Simulation summary

Formula; Space group; System; Method; Remark; Result
O-deficient site (V_O) with 2 F added, close to the a-HfO2/a-InGaZn4O7 interface; -; at a depth of 1.8 Å in amorphous InGaZn4O7 from interface 1; HSE06; "one site in one model; a lower structure may be missing; not checked against measurements"; "reaction energy of passivation with F2 as the atomic reservoir, EF at midgap of amorphous InGaZn4O7 (negative if exothermic) -3.76 eV; passivation reaction energy (negative if exothermic) from 2 HF, releasing H2, Fermi level at mid-gap of amorphous InGaZn4O7 2.04 eV"
NH2(ads) on Mo(111); -; -; RPBE//rev-vdW-DF2; the same calculation in rev-vdW-DF2 missed its lab check; E_f (vs. NH3(g), H2(g)) -0.76 eV
TS for the gas-phase reaction of SiCl3(CH2CH2CH3) with cyclo[NHSiH2NHSiH2] to give SiCl2(CH2CH2CH3)(NHSiH2NHSiH2Cl); -; "singlet path; second reactant: a molecular model of a silazane ring of two Si; surface modeled: silicon nitride"; ωB97X-D3(BJ); -; "length of the Si-Cl bond being cleaved 2.43 Å; Mayer bond index of the breaking Si···Cl bond 0.60; length of the Si-N bond being cleaved 1.86 Å; Mayer bond index of the breaking Si···N bond 0.78; bond-forming Si···N distance 1.82 Å; Mayer bond order (MBO) of the Si–N bond being formed 0.89"
Hg11 K3; Immm, no. 71; r²SCAN geometry, a < b < c setting; r2SCAN+SOC + Boltzmann transport with a constant mean free path; not checked against measurements; "relative resistivity change in a transverse magnetic field (orbital effect, averaged over three axes, B times mean free path of 100 T nm) 6.3 %; relative resistivity change in a transverse magnetic field (orbital effect, averaged over three axes, B times mean free path of 1000 T nm) 130 %; orbital LMR at B × MFP = 100 T nm (mean of three axes) 3.3 %; orbital LMR at B × MFP = 1000 T nm (mean of three axes) 41 %"
gaseous RuOF3⁻; -; anion of: trifluorooxoruthenium; ωB97M-V//ωB97X-D3(BJ); a ground state's spin is unsure; ground-state 2S + 1 value 1
BTO (BaTiO3); P4mm, no. 99; tetragonal perovskite structure, in tension along [110], other stresses relaxed; r2SCAN; in r2SCAN the structure is unstable, or nearly so, even before it's strained; "deformation energy ΔE at 45% strain in tension 1216.8 meV per atom; deformation energy ΔE at 47.5% strain in tension 1313.2 meV per atom; deformation energy ΔE at 50% strain in tension 1409.0 meV per atom; deformation energy ΔE at 52.5% strain in tension 1503.9 meV per atom"
baddeleyite-type hafnia; -; Si(Hf)-C(O) complex, charge state +3, 3-fold coordinated O site, C1 symmetry; HSE06 at r2SCAN's lattice; -; "smallest bond length r(C–O) at the defect centre 1.328 Å; ⟨d(Si–O)⟩ over 2 O neighbors of the defect Si 1.726 Å"
GeCl(OH)2⁻(g) → GeCl(OH)(g) + OH⁻(g); -; -; ωB97M-V//ωB97X-D3(BJ); not checked against measurements; 0 K dissociation energy 3.43 eV
0°-aligned InSe bilayer with one layer shifting laterally from AbbA BccB to AbbA CaaC registry; -; biaxial strain of -2%, stacking sequence read from the bottom up, capital letters denote anions; optB86b-vdW; "the same calculation in r2SCAN+rVV10 missed its lab check; sensitive to the choice of valence shells"; shear domain-wall width w from the Frenkel-Kontorova (FK) model 3.57 nm
Si-substituted Pbca Hf0.5Zr0.5O2 (antipolar orthorhombic), Si/(all cations) = 6.25%; -; epitaxial constraint: polar phase (001), biaxial strain +2%, orientation of lowest energy for this phase, 1 SQS, Hf15Zr15Si2O64; r2SCAN; not checked against measurements; "shortest axis of the pseudocubic unit cell 4.930 Å; median of the three pseudocubic lattice parameters 5.135 Å; largest of the three pseudocubic cell lengths 5.426 Å"
hydrogen-passivated (2×1) reconstruction of the silicon (001) surface, outside the reaction site; -; reaction Ge2H6(g) → GeH3* + GeH3* (dissociative adsorption) at the two atoms of one dimer (bare Ge and bare Ge), lateral cell area of 2.36 nm²; transition-state theory on rev-vdW-DF2//r2SCAN+rVV10; r2SCAN+rVV10 missed its lab check on barriers; "lg(r/s⁻¹) per free surface site, gas → TS, 1 Torr, 400 °C 0.0; lg(r/s⁻¹) per free surface site, gas → TS, 1 Torr, 600 °C 0.4; lg(r/s⁻¹) per free surface site, gas → TS, 1 Torr, 800 °C 0.6; lg(r/s⁻¹) per free surface site, gas → TS, 1 Torr, 1000 °C 0.8; log10 k_ads→TS (k in s⁻¹) at 400 °C 7.7; log10 k_ads→TS (k in s⁻¹) at 600 °C 8.7"
amorphous Al2O3 with 7.2 OH per nm²; -; "reaction C4H12NSi* + H2 → C4H13NSi + H* at a full inhibitor layer of bis(dimethylamino)dimethylsilane (bound by SiMe2(NMe2)2 + H* → SiC4H12N* + C2H7N; 1.8 per nm²), 1.11 nm² cell, gas at 10 Pa"; transition-state theory on HSE06-D3(BJ)//r2SCAN+rVV10; "r2SCAN+rVV10 missed its lab check on layers' densities and losses; one patch of a glass that a learned potential made; the slab has a lower form; with estimated vibrations"; "log10 of the net turnover frequency in s⁻¹ at 150 °C, neglecting competing reactions -25.3; log10 of the net turnover frequency in s⁻¹ at 250 °C, neglecting competing reactions -19.7; log10 of the net turnover frequency in s⁻¹ at 350 °C, neglecting competing reactions -15.9; log10 of the net turnover frequency in s⁻¹ at 450 °C, neglecting competing reactions -13.1"
a-In–Ga–Zn–O with cation ratio In:Ga:Zn = 5:1:6; -; "O atom (bonded to 1 In and 2 Zn; to 2 In and 2 Zn without the defect; 3.02 Å from the defect) at an O vacancy holding two H (charge +2; as one H on metal and a hydroxyl; the missing O was bonded to 1 In, 1 Ga and 1 Zn; nearest metals Zn at 1.7 Å, Ga at 2.0 Å, In at 2.8 Å, Zn at 3.3 Å and Zn at 3.3 Å)"; r2SCAN; "not checked against measurements; a learned potential made the glass; without the cell's charged background, about 0.2 eV higher per unit of positive charge; with the core hole its sign may differ"; "ΔEB(O 1s, initial state) with respect to the pristine-film O average 0.24 eV; defect-induced initial-state shift in the O 1s binding energy of the same atom 0.06 eV"
the gas-phase dissociative electron attachment e⁻ + TiF2Cl → TiF2 + Cl⁻; -; -; PBE0-D3(BJ)//ωB97X-D3(BJ); not checked against measurements; thermochemical threshold at 0 K 1.23 eV
a-In–Ga–Zn–O with cation ratio In:Ga:Zn = 3:1:1; -; "In atom (bonded to 5 O; 2.99 Å from the defect) at interstitial H (charge -1; as a hydroxyl; nearest metals Ga at 2.5 Å, In at 2.7 Å, In at 3.0 Å, In at 3.0 Å and In at 3.3 Å)"; LAK on r2SCAN geometries; "such values missed their lab check, which had only other elements; a learned potential made the glass; it may ionize in a larger cell; metals trap two of the electrons, and in HSE06 such forms are almost never as stable as charge +1; includes a lasting rearrangement of the glass"; ¹¹⁵In quadrupolar coupling constant C_Q 188 MHz
transition state for gas-phase oxidative addition of SiH4 to IrCl3 to give IrH(SiH3)Cl3; -; elementary reaction 2 of 2 in the spin-singlet route; ωB97X-D3(BJ); spin-contaminated; "imaginary frequency magnitude 63 cm⁻¹; q_Hirshfeld (first reactant fragment) -0.12 e"
elementary reaction Ti(CH3CH(CH2)CH3)Cl3* → TiCl3* + CH3CH(CH2)CH3* on the Al termination of Al3Ti(110); -; -; RPBE//rev-vdW-DF2; this method puts whole depositions too far uphill; energy change of the surface reaction, each species adsorbed on its own -0.08 eV
gas-phase reaction Al(CH3)BrCl → Al(CH3)Br + Cl; -; -; r2SCAN+rVV10//PBE0-D3(BJ); not checked against measurements; 298 K enthalpy of reaction 486.1 kJ mol⁻¹
HCl on the clean TiN(111) surface, Ti-terminated; -; molecularly adsorbed at 1.08 per nm²; rev-vdW-DF2; "the same calculation in r2SCAN+rVV10 missed its lab check; at best metastable, as a reacted form is lower in r2SCAN+rVV10"; electronic adsorption energy ΔE_ads, exothermic negative -0.37 eV
silicon (Si); P63/mmc, no. 194; In-on-Si substitutional defect at the (0001)-plane I3 (T2) SF, in the q = -1 charge state; PBEsol on rescaled r2SCAN geometries (VASP); not checked against measurements; segregation energy at the site closest to the fault plane (negative = bound) 0.022 eV
gas-phase dissociative ionization e⁻ + Rh(C5Me5)(CO) → Rh(C5Me5)⁺ + CO + 2 e⁻; -; -; PBE0-D3(BJ)//ωB97X-D3(BJ); "not checked against measurements; a ground state's spin is unsure"; thermochemical threshold at 0 K 7.71 eV
amorphous Ta2O5 with 4.7 OH per nm², carrying the product of O-H* + MoO2Cl2 → O-MoO2Cl* + HCl; -; reaction MoO2Cl* + H2 → MoHOCl(OH)*, slab cell with a surface area of 1.27 nm²; rev-vdW-DF2//r2SCAN+rVV10; "not checked against measurements; one patch of a glass that a learned potential made; the adsorbed and transition states count from slightly different forms of the surface; the precursor's own reaction is doubtful; the reference surface relaxed to a lower form; the slab has a lower form"; activation barrier from the adsorbed state 1.56 eV
cyclo[C(CH2CH3)CH2CH2CH2CH]* → cyclo[C(CH2CH3)CH2CH2CHCH]* + H* on Ru(10-11); -; -; harmonic transition-state theory on rev-vdW-DF2; this method missed its lab check on barriers; "log10 of the forward rate constant in s⁻¹ at 200 °C 11.7; log10 of the forward rate constant in s⁻¹ at 300 °C 11.9; log10 of the forward rate constant in s⁻¹ at 400 °C 12.1; lg(k_rev/s⁻¹) at 300 °C, site-normalised, unit coverages 5.0; log₁₀ of the surface reaction probability per collision from the gas phase at 300 °C 0.0"
bare, unpassivated (101) surface of the anatase polymorph of TiO2; -; "surface O atom (bonded to 2 Ti, and to Mo of the adsorbate; level with the adsorbate-free surface's top heavy atom) beside intact adsorbed MoO2Cl2, at a coverage of 0.86/nm²"; r2SCAN+rVV10; partly dissociated, with a bond stretched by over 18%; "minimum O–Ti bond length 1.96 Å; longest O–Ti bond 2.06 Å; surface–adsorbate O–Mo bond length 1.91 Å"